{"compound": "Ag5Sb", "space_group": "Cmmm", "method": "r2SCAN", "volume-normalised absorption cross-section of a small spherical particle in water over 400–700 nm [μm²/μm³]": 21, "volume-normalised absorption cross-section of a small spherical particle in water over 700–1350 nm [μm²/μm³]": 4.4}
{"compound": "YRuPtGe2", "space_group": "I-4m2", "method": "r2SCAN", "volume-normalised absorption cross-section of a small spherical particle in water over 400–700 nm [μm²/μm³]": 17, "volume-normalised absorption cross-section of a small spherical particle in water over 700–1350 nm [μm²/μm³]": 5.7}
{"compound": "PtCu6Au5", "space_group": "Immm", "method": "r2SCAN", "volume-normalised absorption cross-section of a small spherical particle in water over 400–700 nm [μm²/μm³]": 24, "volume-normalised absorption cross-section of a small spherical particle in water over 700–1350 nm [μm²/μm³]": 3.3}
{"compound": "Rh3PdGa4", "space_group": "Pmmm", "method": "r2SCAN", "volume-normalised absorption cross-section of a small spherical particle in water over 400–700 nm [μm²/μm³]": 19, "volume-normalised absorption cross-section of a small spherical particle in water over 700–1350 nm [μm²/μm³]": 7.1}
{"compound": "YbGa4", "space_group": "I4/mmm", "method": "r2SCAN", "volume-normalised absorption cross-section of a small spherical particle in water over 400–700 nm [μm²/μm³]": 9.3, "volume-normalised absorption cross-section of a small spherical particle in water over 700–1350 nm [μm²/μm³]": 4.3}
{"compound": "LaNiPdSb2", "space_group": "P4/nmm", "method": "r2SCAN", "volume-normalised absorption cross-section of a small spherical particle in water over 400–700 nm [μm²/μm³]": 17, "volume-normalised absorption cross-section of a small spherical particle in water over 700–1350 nm [μm²/μm³]": 7.4}
{"compound": "Zr5TaSb2", "space_group": "I4/mcm", "method": "r2SCAN", "volume-normalised absorption cross-section of a small spherical particle in water over 400–700 nm [μm²/μm³]": 15, "volume-normalised absorption cross-section of a small spherical particle in water over 700–1350 nm [μm²/μm³]": 4.7}
{"compound": "Sc4AuGaO", "space_group": "Cmcm", "method": "r2SCAN", "volume-normalised absorption cross-section of a small spherical particle in water over 400–700 nm [μm²/μm³]": 17, "volume-normalised absorption cross-section of a small spherical particle in water over 700–1350 nm [μm²/μm³]": 4.5}
{"compound": "LaIrPd", "space_group": "Imma", "method": "r2SCAN", "volume-normalised absorption cross-section of a small spherical particle in water over 400–700 nm [μm²/μm³]": 13, "volume-normalised absorption cross-section of a small spherical particle in water over 700–1350 nm [μm²/μm³]": 3.5}
{"compound": "MgIr3Al2", "space_group": "Cmmm", "method": "r2SCAN", "volume-normalised absorption cross-section of a small spherical particle in water over 400–700 nm [μm²/μm³]": 17, "volume-normalised absorption cross-section of a small spherical particle in water over 700–1350 nm [μm²/μm³]": 9.6}
{"compound": "CaNi2AsP", "space_group": "I4mm", "method": "r2SCAN", "volume-normalised absorption cross-section of a small spherical particle in water over 400–700 nm [μm²/μm³]": 23, "volume-normalised absorption cross-section of a small spherical particle in water over 700–1350 nm [μm²/μm³]": 8.5}
{"compound": "antiperovskite Er3AlC", "method": "r2SCAN", "volume-normalised absorption cross-section of a small spherical particle in water over 400–700 nm [μm²/μm³]": 10, "volume-normalised absorption cross-section of a small spherical particle in water over 700–1350 nm [μm²/μm³]": 4.9}
{"compound": "CaAg9Bi2", "space_group": "R-3m", "method": "r2SCAN", "volume-normalised absorption cross-section of a small spherical particle in water over 400–700 nm [μm²/μm³]": 24, "volume-normalised absorption cross-section of a small spherical particle in water over 700–1350 nm [μm²/μm³]": 3.6}
{"compound": "Sn3SbAs4", "space_group": "Cmmm", "method": "r2SCAN", "volume-normalised absorption cross-section of a small spherical particle in water over 400–700 nm [μm²/μm³]": 5.8, "volume-normalised absorption cross-section of a small spherical particle in water over 700–1350 nm [μm²/μm³]": 2.9}
{"compound": "SrPd4In6", "space_group": "I-42m", "method": "r2SCAN", "volume-normalised absorption cross-section of a small spherical particle in water over 400–700 nm [μm²/μm³]": 16, "volume-normalised absorption cross-section of a small spherical particle in water over 700–1350 nm [μm²/μm³]": 5.2}
{"compound": "BaAu4Ga2Al", "space_group": "R-3m", "method": "r2SCAN", "volume-normalised absorption cross-section of a small spherical particle in water over 400–700 nm [μm²/μm³]": 14, "volume-normalised absorption cross-section of a small spherical particle in water over 700–1350 nm [μm²/μm³]": 3.3}
{"compound": "MgPd2In4", "space_group": "R-3m", "method": "r2SCAN", "volume-normalised absorption cross-section of a small spherical particle in water over 400–700 nm [μm²/μm³]": 19, "volume-normalised absorption cross-section of a small spherical particle in water over 700–1350 nm [μm²/μm³]": 2.1}
{"compound": "Ti3NbIn2", "space_group": "P-3m1", "method": "r2SCAN", "volume-normalised absorption cross-section of a small spherical particle in water over 400–700 nm [μm²/μm³]": 14, "volume-normalised absorption cross-section of a small spherical particle in water over 700–1350 nm [μm²/μm³]": 4.1}
{"compound": "SrPdRuO6", "space_group": "P312", "method": "r2SCAN", "volume-normalised absorption cross-section of a small spherical particle in water over 400–700 nm [μm²/μm³]": 13, "volume-normalised absorption cross-section of a small spherical particle in water over 700–1350 nm [μm²/μm³]": 3.5}
{"compound": "CaPd4Sn12", "space_group": "Im-3", "method": "r2SCAN", "volume-normalised absorption cross-section of a small spherical particle in water over 400–700 nm [μm²/μm³]": 13, "volume-normalised absorption cross-section of a small spherical particle in water over 700–1350 nm [μm²/μm³]": 3.6}
{"compound": "Sc6IrSn2", "space_group": "P-62m", "method": "r2SCAN", "volume-normalised absorption cross-section of a small spherical particle in water over 400–700 nm [μm²/μm³]": 16, "volume-normalised absorption cross-section of a small spherical particle in water over 700–1350 nm [μm²/μm³]": 7.7}
{"compound": "Sc4Ni13C4", "space_group": "Cmmm", "method": "r2SCAN", "volume-normalised absorption cross-section of a small spherical particle in water over 400–700 nm [μm²/μm³]": 17, "volume-normalised absorption cross-section of a small spherical particle in water over 700–1350 nm [μm²/μm³]": 5.4}
{"compound": "Y2Cu3Zn2", "space_group": "C2/m", "method": "r2SCAN", "volume-normalised absorption cross-section of a small spherical particle in water over 400–700 nm [μm²/μm³]": 24, "volume-normalised absorption cross-section of a small spherical particle in water over 700–1350 nm [μm²/μm³]": 4.8}
{"compound": "Co5Ni3", "space_group": "I-4m2", "method": "r2SCAN", "volume-normalised absorption cross-section of a small spherical particle in water over 400–700 nm [μm²/μm³]": 13, "volume-normalised absorption cross-section of a small spherical particle in water over 700–1350 nm [μm²/μm³]": 3.6}